DFT results

We ran HSE06 on r2SCAN geometries on the recoil ejection of O from the surface of aminated m-HfO2(001) bearing 3.8 μ-NH2 and 3.8 μ-OH per nm² (O recoil perpendicular to and away from the surface, site 2.63 Å below the outermost atom, 3 O–Hf surface bonds, cell area 1.06 nm², 0 K) (remark: not checked against measurements) and found that its energy cost of removing a neutral oxygen atom with all atomic positions fixed is 9.49 eV.

We ran r2SCAN+rVV10 on a single Bi adatom on the Rh(100) surface (remark: this method missed its lab check on metal adatoms; the program warned about an electronic state) and found that its energy change on adsorbing an isolated atom on the surface (negative if bound) is -5.039 eV.

We ran r2SCAN ΔSCF on HSE06 geometries on an N atom (bonded to 4 Si at 1.79 to 1.93 Å; 4.4 Å from the defect's centre; 0.6 Å into the amorphous Si2N2O from the interface) at an N vacancy (charge +1; 3.2 Å into the amorphous Si2N2O from the interface) in a stack of Si2N2O/Si(001) (remark: atoms' shifts narrowly missed their lab check; one small model of the interface) and found that its defect-induced shift in the N 1s binding energy of the same atom is 1.72 eV.

We ran r2SCAN on a molybdenum interstitial in rhombohedral BaTiO3 (remark: the guest may have taken a host atom's site) and found that its Bader charge of the Mo atom in charge state +6 is 2.85 e, its Bader charge of the Mo atom in charge state +5 is 2.83 e, its Bader charge of the Mo atom in charge state +4 is 2.59 e and its Bader charge of the Mo atom in charge state +3 is 2.36 e.